Calculated properties

[DFT-PBE] Li7VSn (Cmmm): formation energy per atom = -0.02 eV per atom
[DFT-PBE] Al4Cr3C6 (R-3m, no. 166): formation energy per atom = 0.12 eV per atom
[DFT-PBE] GeWO5 (Amm2, no. 38): formation energy per atom = -1.70 eV per atom
[WC] HfZr2TiO8 (P2, no. 3), P2 atomic arrangement with 75% mixed pairs (remark: doubtful: it includes the strain energy of another functional's geometry): formation energy per atom = -3.41 eV per atom
[SevenNet-l3i5 (machine-learned potential)] YRu2P2 (I4/mmm, no. 139): formation energy per atom = -1.05 eV per atom
[SevenNet-0 (machine-learned potential)] Sr3BPO3 (P63/mmc, no. 194): formation energy per atom = -2.34 eV per atom
[DFT-PBE] CaCuHfO4 (I4mm) (remark: doubtful: it includes the strain energy of another functional's geometry): formation energy per atom = -2.39 eV per atom
[rSCAN] Ag5In4Sn (Cm, no. 8) (remark: doubtful: it includes the strain energy of another functional's geometry): formation energy per atom = 0.03 eV per atom
[DFT-PBE] ordered Ta0.5Nb0.5 (Cmmm, no. 65): formation energy per atom = 0.01 eV per atom
[DFT-PBEsol] SnCSi (Cm) (remark: doubtful: it includes the strain energy of another functional's geometry): formation energy per atom = 0.53 eV per atom
[DFT-PBE] Li2H2AsCl (Pmm2): formation energy per atom = -0.62 eV per atom
[SevenNet-0 (machine-learned potential)] CaOsO2Se (P4/mmm, no. 123): formation energy per atom = -1.23 eV per atom
[DFT-PBE] YZn5 (P6/mmm, no. 191): formation energy per atom = -0.29 eV per atom
[DFT-PBE] Cs2Se5 (P212121, no. 19): formation energy per atom = -0.63 eV per atom
[DFT-PBEsol] ordered Sn2.5Ge0.5C2 (Imm2, no. 44): formation energy per atom = 0.73 eV per atom
[DFT-PBE] K2AgNbS4 (Fddd): formation energy per atom = -1.02 eV per atom